Calculated properties

compound & system & method & remark & net Co growth per cycle (300 °C) [atoms/nm²] & net Si growth per cycle (300 °C) [atoms/nm²] \\
\hline
thermal ALD process for CoSi₂ with Co₂(CO)₈ as the first precursor and SiH₂I₂ as the second reactant on Co- and Si-co-terminated CoSi₂(110) & doses: 10 Pa for 2 s then 100 Pa for 10 s, with 5 s purges & a mean-field microkinetic model on RPBE//rev-vdW-DF2 (worse than guessing on published processes) & this model missed its lab check; growth from the precursor alone may be false; the model has no sink for the precursor's carbon, so any that stays limits growth; no growth of CoSi2; that may be false, as this functional puts deposition too far uphill; not yet steady & 0.046 & 0.00 \\